Calculated properties

SiH2OH(ads) → SiH2(ads) + OH(ads) on Si-terminated t-MoSi2(112) by rev-vdW-DF2 → O-Si distance in the transition state (breaking bond) 2.35 Å, magnitude of the transition state's imaginary frequency (rigid slab) 113 cm-1, net Bader charge on the adsorbate in the transition state -0.61 e, zero-point correction to the forward barrier -0.03 eV
InGaZnO4 in a low-density amorphous state at 5.53 g/cm³, In atom (neighbours O at 2.00, 2.08, 2.14, 2.15 and 2.65 Å; nearest metal In at 3.11 Å; 4.82 Å from the defect) at an O vacancy (charge +1; the missing O was bonded to 2 Ga and 3 Zn; nearest metals Ga at 1.6 Å, Zn at 2.3 Å, Zn at 2.4 Å, Ga at 2.4 Å and Zn at 2.4 Å) by LAK on r2SCAN geometries (remark: not checked against measurements; a learned potential made the glass; the isotropic part lacks core polarization; this form is never the stable one in HSE06) → isotropic ¹¹⁵In hyperfine coupling 51.6 MHz, principal ¹¹⁵In hyperfine value (smallest in size) 50.5 MHz, principal ¹¹⁵In hyperfine value (middle in size) 50.6 MHz, principal ¹¹⁵In hyperfine value (largest in size) 53.6 MHz
amorphous SiO2 with 4.1 OH per nm², reaction Mo(CO)6 → Mo(CO)5* + CO at a full inhibitor layer of HCOOH (bound by HCOOH + OH* → CHO2* + H2O; 4.1 per nm²), 1.45 nm² cell by ωB97M-V//r2SCAN+rVV10 (remark: not checked against measurements; one patch of a glass that a learned potential made; the separated products may be too high; the slab has a lower form) → reaction energy (from the separated reactants to the separated products) 0.70 eV
Y4PtGa12 (space group Im-3m), r2SCAN structure by r2SCAN → product ρλ of resistivity and mean free path (constant mean free path) 26.5 ×10⁻¹⁶ Ω m²